Calculations on neutral Li in an interstitial position (Li_i) in ordered WS0.5Se1.5 [P3m1] (24-atom cell) with PBE+D3(BJ) yield a displacement d_max of the most displaced host atom of 0.973 Å.
With rev-vdW-DF2, we obtain for neutral Li in an interstitial position (Li_i) in ordered W0.5Mo0.5STe [P3m1] (24-atom cell) a displacement d_max of the most displaced host atom of 0.081 Å.
Calculations on a neutral Si interstitial (Si_i) in ordered Ge0.2Si0.8 [Cm] (30-atom cell) with PBE yield a displacement d_max of the most displaced host atom of 0.142 Å.
Calculations on a neutral Te-on-Zn antisite in ZnSnCTe [R3m] (28-atom cell) with PBEsol yield a displacement d_max of the most displaced host atom of 0.805 Å.